First-principles data

Task: estimate the PBEsol (partly with r2SCAN force constants) + T-matrix and Boltzmann transport result for arsenic incorporated on the carbon sublattice in beta-silicon carbide (defect charge +1, concentration 1e20 cm⁻³, carrier-phonon scattering not included) (remark: the same calculation in r2SCAN missed its lab check on dopants that give free carriers).
Answer: mean phonon-defect scattering rate from the mass change alone (2 THz) 0.45 ns⁻¹, mean phonon-defect scattering rate from the mass change alone (3 THz) 3.1 ns⁻¹, mean phonon-defect scattering rate from the mass change alone (4 THz) 16 ns⁻¹, mean phonon-defect scattering rate from the mass change alone (6 THz) 230 ns⁻¹, mean phonon-defect scattering rate from the mass change alone (8 THz) 91 ns⁻¹ and mean phonon-defect scattering rate from the mass change alone (12 THz) 67 ns⁻¹